First-principles data

With r2SCAN+rVV10, we obtain for a gain peak (mostly the O-H stretch of weakly hydrogen-bonded OH bonded to Si; the highest in wavenumber of 3 such) in the infrared difference spectrum (after less before, reacting groups only, field normal to the surface, 20 cm-1 line width) of the step O-H* + MoOCl4 → O-MoOCl3* + HCl on α-cristobalite SiO2(101) with a single-silanol density of 4.9 nm⁻² (1.6 nm² surface cell) (remark: such values missed their lab check in r2SCAN+rVV10; the product may have lower forms) a wave number (harmonic) of 3789 cm⁻¹.